SrCaTi2O6 (I-42m), (100) surface, 5.4 Å film
functional: PET-MAD-S 1.6 (machine-learned potential)
surface energy per unit area: 1.03 J/m²